Computed values

compound	space group	method	lowest optical-branch frequency at the BZ center (negative for an imaginary mode) [1/cm]
CoNi5	#12	PET-OMat-S (machine-learned potential)	144.1